{"compound": "Cd2SeTe", "space_group": "Cm", "system": "neutral Te vacancy (site 2 of 2), 32-atom cell", "method": "DD-r2SCANH+SOC", "calculated max. energy gap near E_F [eV]": 1.709, "calculated gap between the highest occupied and lowest unoccupied levels [eV]": 1.709}
{"compound": "Zr3W3Al2C4", "space_group": "#164", "system": "substitutional vanadium impurity at the Zr site (6-fold site), on 1 of 12 sublattice sites", "method": "r2SCAN+SOC", "near-Fermi-level density of states (DOS, window half-width ≈ 0.4 eV) [states/eV per atom]": 0.366}
{"compound": "Au4Cu4Sn", "space_group": "I4/m", "method": "PET-OMAD-S (machine-learned potential)", "remark": "doubtful: it relaxed to a cell whose proportions differ from the given one's by over 8%", "G_H [GPa]": 18.12, "isotropic Young's modulus in the Voigt–Reuss–Hill (VRH) scheme [GPa]": 51.91, "c11 [GPa]": 181.5, "c12 [GPa]": 98.31, "c13 [GPa]": 122.4, "c33 [GPa]": 126.3}
{"compound": "CdHg2SeTe2", "space_group": "Cm", "system": "neutral Se vacancy, 36-atom cell", "method": "vdW-DF3-opt1", "calculated max. energy gap near E_F [eV]": 0.385, "calculated gap between the highest occupied and lowest unoccupied levels [eV]": 0.385}
{"compound": "Ir12CoRu2", "space_group": "#87", "method": "r2SCAN meta-GGA", "V/N [A^3/atom]": 14.0}
{"compound": "V7Ru", "space_group": "#229", "system": "Ru_V (q = 0) defect (next to 8 V), 32-atom supercell, Ru-rich conditions", "method": "r2SCAN meta-GGA", "formation enthalpy [eV]": -1.64}
{"compound": "Cu2CdGeS2Te2", "space_group": "#42", "system": "Cd_Cu (q = 0) defect, 32-site supercell", "method": "r2SCAN meta-GGA", "mean radial shift ⟨Δr⟩ of the defect's first neighbours (negative if inward) [angstrom]": 0.215, "maximum displacement of a host atom from its unrelaxed position [angstrom]": 0.277}
{"compound": "Ca2SiO4", "space_group": "C2/c", "method": "SG4", "calculated smallest direct gap [eV]": 4.540}
{"compound": "Cd5Zn2Se3Te4", "space_group": "R3m", "method": "r2SCAN meta-GGA", "unit cell dimension a [angstrom]": 4.415, "unit-cell edge length c [angstrom]": 75.89}
{"compound": "YPdZn(10-10) slab", "space_group": "#189", "system": "18.7 Å thin film", "method": "PET-MAD-S 1.6 (machine-learned potential)", "surface formation energy [J m-2]": 1.49}
{"compound": "CaMg4Au2", "space_group": "P42/mnm", "system": "(001) surface, 8.9 Å film", "method": "r2SCAN meta-GGA", "E_vac − E_F [eV]": 3.56}
{"compound": "Sr3Sc4O9", "space_group": "#146", "system": "Y_Sr defect (site 3 of 3), on 1 of 6 sublattice sites", "method": "r2SCAN meta-GGA", "ΔE_sub [eV]": 0.23}